First-principles data

Q: What does DFT (PBEsol) give for Ag2ReTcO8 (space group #82) (remark: doubtful: it includes the strain energy of another functional's geometry)?
A: The enthalpy of mixing ΔH_mix from the I41/a end members AgTcO4 and AgReO4 is 0.067 meV/atom.